Task: estimate the DFT-r2SCAN result for hexagonal GdPtSi (space group P6₃/mmc, No. 194).
Answer: largest atomic magnetic moment 7.09 μ_B, magnetic polarization J 0.00 T, spin polarization ratio at the Fermi energy (absolute value) 0.0 % and energetic preference for ferromagnetism over the lowest-lying alternative ordering -2 meV per magnetic atom